At the RPBE level, P substituting for O (site 1 of 4) in ScAlTa2O8 (space group Imm2) (1 in 24) (remark: doubtful: it includes the strain energy of another functional's geometry) shows a substitutional energy of 8.2 eV.
At the LDA level, P_S (site 3 of 4) in hexagonal W3NbS8 (space group P-6m2) (substitution level 1/24) (remark: doubtful: it includes the strain energy of another functional's geometry) shows a substitutional energy of 2.0 eV.
According to PET-OMat-S (machine-learned potential), As substituting for Te in 2H-MoTe2 (space group P63/mmc) (1 in 16) (remark: doubtful: it includes the strain energy of another functional's geometry) has a substitutional energy of 0.6 eV.
At the GGA-PBEsol level, Si_Bi (site 2 of 3) in a sheet of In2SbBi (substitution level 1/6) (remark: doubtful) shows a substitutional energy of 1.3 eV.
According to GGA-PBE, Mo_Fe in C15 Fe2Hf (space group Fd-3m) (substitution level 1/16) has a substitutional energy of 0.7 eV.
According to PBE+D3(BJ), Re_Mo (site 1 of 2) in hexagonal Mo3TaS8 (space group P-6m2) (substitution level 1/9) has a substitutional energy of 1.5 eV.
According to GGA-PBE, Cl_B (site 2 of 3) in hP12-WB2 (substitution level 1/32) has a substitutional energy of 8.7 eV.
According to r²SCAN, Ga_Si in cubic SrSi2 (substitution level 1/16) (remark: doubtful) has a substitutional energy of -0.3 eV.
At the GGA-PBEsol level, Sc_Ga (site 2 of 2) in tetragonal Ga2MgGeN4 (space group I-4) (substitution level 1/10) shows a substitutional energy of -1.7 eV.
According to SevenNet-l3i5 (machine-learned potential), Ni_Co in tetragonal CoAgCaAs2 (space group I-4m2) (substitution level 1/6) has a substitutional energy of -0.6 eV.
According to RPBE, In substituting for Si in HfPtSi (space group Pnma) (1 in 8) (remark: doubtful: it includes the strain energy of another functional's geometry) has a substitutional energy of 2.4 eV.
At the GGA-PBEsol level, Au substituting for Ni (site 2 of 3) in Ni3Cu3Al2 (space group P-4m2) (1 in 12) shows a substitutional energy of 0.5 eV.
At the LDA level, Ga_Sn in rhombohedral ordered Si0.5Ge0.25Sn0.25 (space group R3m) (substitution level 1/7) (remark: doubtful: it includes the strain energy of another functional's geometry) shows a substitutional energy of -0.4 eV.
According to revPBE, Cu_Co in skutterudite CoP3 (substitution level 1/8) (remark: doubtful: it includes the strain energy of another functional's geometry) has a substitutional energy of 2.8 eV.
According to GGA-PBEsol, S_C (next to 2 Mo, 3 Ta and 1 W) in monoclinic ordered TaW0.5Mo0.5C2 (space group C2) (substitution level 1/12) has a substitutional energy of -1.2 eV.
According to LDA, Cl_S in hexagonal VSSe (space group P63mc) (substitution level 1/8) (remark: doubtful: it includes the strain energy of another functional's geometry) has a substitutional energy of -0.4 eV.
At the r²SCAN level, Hf_Y in hexagonal YSi2 (space group P6/mmm) (substitution level 1/12) shows a substitutional energy of 1.5 eV.
According to LDA, As_Se in trigonal ZrSeTe (space group P-3m1) (substitution level 1/8) (remark: doubtful: it includes the strain energy of another functional's geometry) has a substitutional energy of 1.6 eV.
At the rev-vdW-DF2 level, Mg_Li (site 2 of 2) in monoclinic Li2AgCuH4O4 (space group P2) (substitution level 1/4) shows a substitutional energy of -0.3 eV.
At the MACE-MPA-0 (machine-learned potential) level, Te_P (next to 1 Al and 3 In) in trigonal AlIn2P2Sb (space group P3m1) (substitution level 1/8) shows a substitutional energy of 0.3 eV.
At the GGA-PBE level, Ag_Cd in trigonal ordered Cd0.5Mg0.5S (space group P3m1) (substitution level 1/9) (remark: doubtful: it includes the strain energy of another functional's geometry) shows a substitutional energy of 2.3 eV.
At the r²SCAN level, Ni substituting for Co in H4CoO2Cl2 (space group C2/m) (1 in 4) shows a substitutional energy of 0.0 eV.
According to r²SCAN, O_N (site 2 of 4) in tetragonal Ti8N5 (space group P-4m2) (substitution level 1/10) has a substitutional energy of -1.5 eV.
At the GGA-PBE level, Sb_Ge (site 6 of 7) in trigonal ordered Ge0.875Sn0.125 (space group P3m1) (substitution level 1/28) (remark: doubtful) shows a substitutional energy of 0.4 eV.
At the MS2 level, P_O (next to 3 Mg and 3 Zn) in rhombohedral ordered Mg0.5Zn0.5O (space group R-3m) (substitution level 1/16) (remark: doubtful: it includes the strain energy of another functional's geometry) shows a substitutional energy of 7.3 eV.
At the GGA-PBEsol level, P_S (site 1 of 2) in tetragonal ordered PbS0.75Se0.25 (space group P4/mmm) (substitution level 1/12) shows a substitutional energy of 1.7 eV.
At the r²SCAN level, N_O (site 1 of 2) in orthorhombic ordered Sn0.5Si0.5O2 (space group C2221) (substitution level 1/16) (remark: doubtful: it includes the strain energy of another functional's geometry) shows a substitutional energy of 4.9 eV.
According to WC, P_S (site 1 of 3) in trigonal ordered ZnS0.75Se0.25 (space group P3m1) (substitution level 1/12) has a substitutional energy of 2.5 eV.
According to LDA, Se_S (site 3 of 6) in trigonal SnW2S6 (space group P3m1) (substitution level 1/24) (remark: doubtful: it includes the strain energy of another functional's geometry) has a substitutional energy of 0.8 eV.
According to PBE+D3, N_S in trigonal ordered GaTe0.25Se0.5S0.25 (space group P3m1) (substitution level 1/4) (remark: doubtful: it includes the strain energy of another functional's geometry) has a substitutional energy of 2.6 eV.
At the LDA level, Ge substituting for In (site 2 of 3) in In3GaSe3S (space group P3m1) (1 in 12) (remark: doubtful: it includes the strain energy of another functional's geometry) shows a substitutional energy of 1.3 eV.
At the GGA-PBEsol level, Ga_Si in rhombohedral HfSiC2 (space group R3m) (substitution level 1/7) shows a substitutional energy of 1.6 eV.